First-principles data

PBEsol on HSE06 geometries gives Tc$_{Si}$ in beta-silicon nitride (charge 0, spin 1/2, about Cs symmetry, nucleus: Tc with 4 N at 1.87 to 2.02 Å, part of the defect and with the most spin) (remark: transition-metal guests' couplings missed their lab check; the orbital term is left out, and may be large) an isotropic ⁹⁹Tc hyperfine coupling a of -199 MHz and a technetium-99 anisotropic hyperfine coupling b (A∥ = a + 2b) of -117 MHz.
r²SCAN on HSE06 geometries gives Tc$_{Ti}$ in antiferrodistortive strontium titanate (charge 0, spin 3/2, about C1 symmetry, nucleus: Tc with 6 O at 1.97 to 2.00 Å, part of the defect and with the most spin) (remark: transition-metal guests' couplings missed their lab check; some of the distortion may be the host's own; the orbital term is left out, and may be large) an isotropic ⁹⁹Tc hyperfine coupling a of -315 MHz and a technetium-99 anisotropic hyperfine coupling b (A∥ = a + 2b) of 0.35 MHz.
HSE06 hybrid DFT predicts that Tc replacing Ga in monoclinic Ga₂O₃ (charge +2, spin 1, on the Ga site with 6 O at a mean 2.00 Å, about C1 symmetry, nucleus: Tc with 6 O at 1.84 to 2.05 Å, part of the defect and with the most spin) (remark: transition-metal guests' couplings missed their lab check; the orbital term is left out, and may be large) has an isotropic ⁹⁹Tc hyperfine coupling a of -329 MHz and a technetium-99 anisotropic hyperfine coupling b (A∥ = a + 2b) of 65.3 MHz.